Computed values

HfO2: polar orthorhombic HfO2 with 3 O removed, in charge state +2, structure 25e48f / PBEsol / net change in energy since the start: -0.54 eV